Simulation summary

| Compound | Symmetry | Case | Method | Remark | Result |
|---|---|---|---|---|---|
| m-HfO₂ | - | calcium-fluorine pair (Ca_{Hf}–F_{O}), charge -1, on the O site with 3 Hf at 2.04 to 2.14 Å, atom: F with 2 Hf at 2.09 to 2.21 Å, 1 Ca at 2.24 Å and 2 O at 2.47 to 2.62 Å, part of the defect | HSE06 ΔSCF on r2SCAN geometries | such values missed their lab check, which had only other elements | ΔEB(F 1s) relative to F_O (q = +1) -0.82 eV |
| Si(111) surface with each topmost Si atom capped by one CH₃ | - | F atom (in CF2; bonded to C; one of 2 alike) of reacted CF2 (turned into C2H3F2 (with CH3 from the slab, on Si)), coverage 0.87 per nm² | r2SCAN ΔSCF on r2SCAN+rVV10 geometries | not checked against measurements; other products may be lower | F 1s core-level shift (CLS) from the line of F bound to C in gas-phase CF₂ -4.97 eV; F 1s CLS in the initial-state approximation, relative to F bonded to C in isolated CF₂ molecules -2.37 eV; screening contribution to the F 1s binding energy shift with respect to F bound to C in gaseous CF₂ -2.60 eV |
| hafnon (HfSiO₄) | - | fluorine-silicon pair (F_{O}–Si_{Hf}), charge +1, atom: F with 1 Si at 1.65 Å and 1 Hf at 2.44 Å, part of the defect | PBEsol ΔSCF on r2SCAN geometries | such values missed their lab check, which had only other elements | ΔEB(F 1s) relative to F_O (q = +1) -0.86 eV |
| GaN(0001) surface with 3/4 of the topmost Ga atoms terminated by OH and the remaining 1/4 by H₂O | - | F atom (in F6Mo; bonded to Mo, and to Ga of the surface; one of 2 alike) of reacted MoF6 (turned into F6MoO (with O from the slab, on Ga)), coverage 0.95 per nm² | PBEsol ΔSCF on r2SCAN+rVV10 geometries | not checked against measurements; the slab has an unscreened polarization field; the surface is metastable, as it has a lower form; other products may be lower | F 1s core-level shift (CLS) from the line of F bound to Mo in gas-phase MoF₆ -3.22 eV |
| p(2×2) asymmetric-dimer reconstruction of clean Ge(100) | - | F atom (in F4W; bonded to W; F-W 1.93 Å; one of 2 alike) of the adsorbed product of the step WF5* → WF4* + F* (earlier: WF6 dissociates at its bond to F), coverage 0.78 per nm² | r2SCAN ΔSCF on r2SCAN+rVV10 geometries | not checked against measurements; the product may have lower forms; less sure, as electrons probably drifted into a level that the hole pulls down | F 1s core-level shift (CLS) from the line of F bound to W in gas-phase WF₆ -4.76 eV; screening contribution to the F 1s binding energy shift with respect to F bound to W in gaseous WF₆ -2.56 eV |
| 4H-SiC | - | fluorine-silicon pair (F_{C}–Si_{C}), 4H polytype, charge +3, on the C site with 4 Si at 1.89 Å, atom: F with 2 Si at 1.81 to 1.99 Å, part of the defect | HSE06 ΔSCF on r2SCAN geometries | such values missed their lab check, which had only other elements | ΔEB(F 1s) relative to F_C (q = +1) 1.13 eV |
| adsorbate-free Ru(0001) | - | F atom (bonded to S; one of 2 alike) of intact adsorbed SF4, coverage 0.99 per nm² | PBEsol ΔSCF on r2SCAN+rVV10 geometries | not checked against measurements; at best metastable, as a reacted form is lower | EB(F 1s) plus adsorbate-free surface work function, minus EB of F bonded to S in gaseous SF₄ (F–S 1.56 Å) -5.33 eV |
| bare NiAl(110) | - | F atom (in C4F4; bonded to C; F-C 1.37 Å; one of 2 alike) of reacted hexafluorobutadiene (split into 2 × F (on Al) and C4F4 (on Al and Ni)), coverage 1.08 per nm² | PBEsol ΔSCF on r2SCAN+rVV10 geometries | not checked against measurements; other products may be lower | core-level F 1s binding-energy shift (relative to F bonded to C in gaseous C4F6, a weighted mean over 6 such atoms, after adding the adsorbate-free surface's work function) -3.72 eV |
| adsorbate-free Mo(110) | - | F atom (bonded to C; F-C 1.38 Å; one of 3 alike) of intact adsorbed hexafluoroacetylacetone (enol), coverage 0.89 per nm² | RPBE ΔSCF on r2SCAN+rVV10 geometries | not checked against measurements | core-level F 1s binding-energy shift (relative to F bonded to C in gaseous Hhfac, a mean over 3 such atoms, after adding the adsorbate-free surface's work function) -2.46 eV |
| rutile SnO₂(110) hydroxylated to 4.7 terminal OH and 4.7 bridging OH per nm² | - | F atom (in F5W; bonded to W; accepting an H bond from O; one of 4 alike) of the adsorbed product of the step O-H* + WF6 → O-WF5* + HF, coverage 0.78 per nm² | HSE06 ΔSCF on r2SCAN+rVV10 geometries | not checked against measurements; the product may have lower forms | F 1s core-level shift (CLS) from the line of F bound to W in gas-phase WF₆ -2.40 eV |
| adsorbate-free Al(111) | - | F atom (in F5W; bonded to W; F-W 1.90 Å) of the adsorbed product of the step WF6 → WF5* + F*, coverage 0.91 per nm² | r2SCAN ΔSCF on r2SCAN+rVV10 geometries | not checked against measurements; the product may have lower forms | ΔBE(F 1s) vs. F bonded to W in WF₆(g) (adsorbate-free surface work function Φ added) -6.22 eV; F 1s BE shift, initial-state part (adsorbate-free surface WF added, reference: F bonded to W in gas-phase WF₆) -3.51 eV; F 1s BE shift due to final-state effects, referenced to F bound to W in WF₆ vapor (WF of the adsorbate-free surface added to the BE) -2.71 eV |
| TiN(111) with a complete NH monolayer at the would-be N positions | - | F atom (bonded to Ti of the surface; accepting an H bond from N; one of 2 alike) of reacted F2 (split into 2 × F (on Ti)), coverage 1.08 per nm² | PBEsol ΔSCF on r2SCAN+rVV10 geometries | not checked against measurements; an idealized termination; other products may be lower | F 1s XPS BE shift (ref. F bonded to F in F₂ gas, adsorbate-free surface WF added) -10.45 eV |
| pristine anatase TiO₂(101) | - | F atom (bonded to Ti of the surface; F-surface Ti 1.81 Å) of reacted NF3 (split into NO (with O from the slab, with no bond to the surface) and 3 × F (on Ti)), coverage 0.86 per nm² | HSE06 ΔSCF on r2SCAN+rVV10 geometries | not checked against measurements; other products may be lower | F 1s core-level shift (CLS) from the line of F bound to N in gas-phase NF₃ -5.32 eV |
| fluorinated (111)-oriented bixbyite In₂O₃ surface with 3.4 μ-F per nm² | - | F atom (in C5HF6O2; bonded to C; one of 6 alike) of reacted hexafluoroacetylacetone (enol) (split into C5HF6O2 (on In) and H (on O)), coverage 0.56 per nm² | PBEsol ΔSCF on r2SCAN+rVV10 geometries | not checked against measurements; other products may be lower | core-level F 1s binding-energy shift relative to F bonded to C in gaseous Hhfac, a mean over 6 such atoms -0.95 eV |
| adsorbate-free Pt(111) | - | F atom (bonded to Pt of the surface; one of 2 alike) of reacted XeF2 (split into Xe (on Pt) and 2 × F (on Pt)), coverage 0.94 per nm² | PBEsol ΔSCF on r2SCAN+rVV10 geometries | not checked against measurements; other products may be lower | ΔBE(F 1s) vs. F bonded to Xe in XeF₂(g) (adsorbate-free surface work function Φ added) -4.06 eV |
| α-cristobalite SiO2(101) with 4.9 single silanols per nm² | - | F atom (bonded to P; one of 5 alike) of intact adsorbed PF5, coverage 0.61 per nm² | r2SCAN ΔSCF on r2SCAN+rVV10 geometries | not checked against measurements; at best metastable, as a reacted form is lower | F 1s BE shift from the 5-atom average of F bonded to P in gas-phase PF₅ -1.74 eV; ΔBE_i(F 1s) vs. gas-phase PF₅ (F bonded to P), mean over 5 such atoms -1.13 eV; screening contribution to the F 1s CLS with respect to F bonded to P in PF₅(g), averaged over 5 such reference atoms -0.61 eV |
| hydroxylated m-ZrO₂(1̄11) at a bridging OH coverage of 4.5 nm⁻² | - | F atom (bonded to Hf, and to Zr of the surface; one of 2 alike) of intact adsorbed HfF4, coverage 0.75 per nm² | PBEsol ΔSCF on r2SCAN+rVV10 geometries | not checked against measurements; a bond of the surface opens | F 1s core-level shift (CLS) from the line of F bound to Hf in gas-phase HfF₄ -2.47 eV |
| CoSi₂(111) (bare, Si-Co-Si termination) | - | F atom (bonded to Mo, and to Si of the surface; one of 3 alike) of intact adsorbed MoF6, coverage 0.91 per nm² | PBEsol ΔSCF on r2SCAN+rVV10 geometries | not checked against measurements; partly dissociated, with a bond stretched by over 18%; at best metastable, as a reacted form is lower | ΔBE(F 1s) vs. F bonded to Mo in MoF₆(g) (adsorbate-free surface work function Φ added) -2.15 eV |
| bare α-Al₂O₃ (0001) substrate | - | F atom (bonded to Ti) of intact adsorbed TiF4, coverage 0.73 per nm² | r2SCAN ΔSCF on r2SCAN+rVV10 geometries | not checked against measurements; partly dissociated, with a bond stretched by over 18%; less sure, as electrons probably drifted into a level that the hole pulls down | F 1s core-level shift (CLS) from the line of F bound to Ti in gas-phase TiF₄ -3.35 eV; screening contribution to the F 1s binding energy shift with respect to F bound to Ti in gaseous TiF₄ -1.78 eV |
| bare GaAs (110) substrate | - | F atom (bonded to B; F-B 1.38 Å; one of 2 alike) of intact adsorbed BF3, coverage 0.74 per nm² | r2SCAN ΔSCF on r2SCAN+rVV10 geometries | not checked against measurements | F 1s core-level shift (CLS) from the line of F bound to B in gas-phase BF₃ -3.88 eV; F 1s CLS in the initial-state approximation, relative to F bonded to B in isolated BF₃ molecules -0.94 eV; screening contribution to the F 1s binding energy shift with respect to F bound to B in gaseous BF₃ -2.94 eV |
| adsorbate-free W(110) | - | F atom (bonded to W, and to W of the surface; one of 3 alike) of intact adsorbed WF6, coverage 0.88 per nm² | r2SCAN ΔSCF on r2SCAN+rVV10 geometries | not checked against measurements; at best metastable, as a reacted form is lower | ΔBE(F 1s) vs. F bonded to W in WF₆(g) (adsorbate-free surface work function Φ added) -3.62 eV; F 1s BE shift, initial-state part (adsorbate-free surface WF added, reference: F bonded to W in gas-phase WF₆) -0.59 eV; F 1s BE shift due to final-state effects, referenced to F bound to W in WF₆ vapor (WF of the adsorbate-free surface added to the BE) -3.03 eV |
| bare MgO (100) substrate | - | F atom (bonded to 5 Mg of the surface) of reacted hexafluorobutadiene (split into C4F5 (on Mg and O) and F (on Mg)), coverage 0.71 per nm² | r2SCAN ΔSCF on r2SCAN+rVV10 geometries | not checked against measurements; other products may be lower | F 1s BE shift from gas-phase C₄F₆ F bonded to C with a 1.31 Å F–C bond -4.43 eV; initial-state part of the F 1s shift (relative to F bonded to C in gaseous C4F6, F-C 1.31 Å) -2.89 eV; final-state (screening) part of the F 1s shift (relative to F bonded to C in gaseous C4F6, F-C 1.31 Å) -1.54 eV |
| bare, distorted (100) surface of cubic TaN | - | F atom (bonded to C, and to Ta of the surface) of intact adsorbed hexafluorobutadiene, coverage 0.65 per nm² | PBEsol ΔSCF on r2SCAN+rVV10 geometries | not checked against measurements; the thin slab distorts; the surface is metastable, as it has a lower form; the slab is probably too thin, so it may be 0.4 eV off; at best metastable, as a reacted form is lower | F 1s XPS chemical shift from F in the 1.31 Å F–C bond of gas-phase C₄F₆ (work function of the adsorbate-free surface added) -4.83 eV |
| bare RuAl(110) | - | F atom (bonded to Al of the surface) of reacted SF4 (split into FS (on Ru), F (on Al) and 2 × F (on Al and Ru)), coverage 1.00 per nm² | RPBE ΔSCF on r2SCAN+rVV10 geometries | not checked against measurements; other products may be lower | ΔEB(F 1s) + Φ(adsorbate-free surface), relative to the average over 4 F bonded to S in gaseous SF₄ -5.16 eV |
| gaseous difluorocarbene (CF2) | - | F atom (bonded to C; one of 2 alike), isolated molecule | CCSD(T) with a fixed core hole on r2SCAN+rVV10 geometries | - | F 1s core-level shift (CLS) from the line of F bound to H in gas-phase HF 1.13 eV |
| pristine wurtzite ZnO(101̄0) | - | F atom (bonded to 2 Zn of the surface) of reacted ClF3 (split into ClF2 (on O and Zn) and F (on Zn)), coverage 0.75 per nm² | r2SCAN ΔSCF on r2SCAN+rVV10 geometries | not checked against measurements; other products may be lower | F 1s BE shift from the 3-atom average of F bonded to Cl in gas-phase ClF₃ -4.30 eV; ΔBE_i(F 1s) vs. gas-phase ClF₃ (F bonded to Cl), mean over 3 such atoms -3.01 eV; screening contribution to the F 1s CLS with respect to F bonded to Cl in ClF₃(g), averaged over 3 such reference atoms -1.29 eV |
| adsorbate-free Ta(110) | - | F atom (bonded to 3 Ta of the surface) of reacted SiF4 (split into F3Si (on Ta) and F (on Ta)), coverage 0.81 per nm² | RPBE ΔSCF on r2SCAN+rVV10 geometries | not checked against measurements; other products may be lower | ΔBE(F 1s) vs. F bonded to Si in SiF₄(g) (adsorbate-free surface work function Φ added) -4.35 eV |
| Ir(111), with a quarter layer of O in fcc hollows (2×2) | - | F atom (in C4F5; bonded to C; F-C 1.37 Å; one of 4 alike) of reacted hexafluorobutadiene (split into F (on Ir) and C4F5 (on Ir and O)), coverage 0.98 per nm² | r2SCAN ΔSCF on r2SCAN+rVV10 geometries | not checked against measurements; other products may be lower | core-level F 1s binding-energy shift (relative to F bonded to C in gaseous C4F6, a weighted mean over 6 such atoms, after adding the adsorbate-free surface's work function) -3.39 eV; initial-state part of the F 1s shift (relative to F bonded to C in gaseous C4F6, a weighted mean over 6 such atoms, after adding the adsorbate-free surface's work function) -0.73 eV; final-state (screening) part of the F 1s shift (relative to F bonded to C in gaseous C4F6, a weighted mean over 6 such atoms, after adding the adsorbate-free surface's work function) -2.66 eV |
| a-Si₃N₄ with 4.3 NH₂ sites and 4.3 NH sites per nm² of surface | - | F atom (in C5HF6O2, which has no bond to the surface; bonded to C; one of 6 alike) of reacted hexafluoroacetylacetone (enol) (split into C5HF6O2 (with no bond to the surface) and H (on N)), coverage 0.86 per nm² | HSE06 ΔSCF on r2SCAN+rVV10 geometries | not checked against measurements; one small patch, and a learned potential made the glass; the surface is metastable, as it has a lower form; other products may be lower | core-level F 1s binding-energy shift relative to F bonded to C in gaseous Hhfac, a mean over 6 such atoms -2.36 eV |
| β-Ga2O3 | C2/m | F on O's site next to Sn on Ga's site, charge 0, on the O site with 3 Ga at 1.84 to 1.94 Å and the Ga site with 6 O at 1.94 to 2.07 Å, atom: F with 2 Ga at 1.90 to 2.02 Å and 2 O at 2.45 to 2.47 Å, part of the defect | r2SCAN ΔSCF | such values missed their lab check, which had only other elements | ΔEB(F 1s) relative to F_O (q = +1) -1.58 eV; F 1s initial-state CLS vs. F_O (q = +1) -1.31 eV; F 1s XPS shift due to final-state effects (referenced to fluorine substituting for oxygen in the +1 charge state) -0.27 eV |